Computed values

Sn_5 supported on β-Si$_3$N$_4$ (10$\bar{1}$0) with 4.5 NH$_2$ per nm² and 4.5 NH per nm², lowest total energy among the structures sampled, no cluster-surface reaction; rev-vdW-DF2 (remark: the same calculation in r2SCAN+rVV10 missed its lab check; may include a change of the surface itself); energy per atom to break the cluster up completely into isolated adatoms on the surface: 1.41 eV; energy cost of splitting off one atom as an isolated adatom: 1.89 eV